Q: What does DFT-r2SCAN give for rhombohedral Sc$_{4}$Rh$_{2}$AuCu (R$\bar{3}$m, No. 166)?
A: The heat of formation is -0.80 eV per atom.

Q: What does DFT-HSE06 give for hexagonal Mg$_{6}$ZnInGa (P$\bar{6}$2c, No. 190)?
A: The heat of formation is -0.10 eV per atom.

Task: estimate the DFT-r2SCAN result for orthorhombic Cs$_{3}$RbGe$_{2}$Cl$_{6}$Br$_{2}$ (Amm2, No. 38).
Answer: heat of formation -1.67 eV per atom

Q: What does DFT-r2SCAN give for tetragonal ScNi$_{2}$Ag (P4/mmm, No. 123)?
A: The heat of formation is -0.24 eV per atom.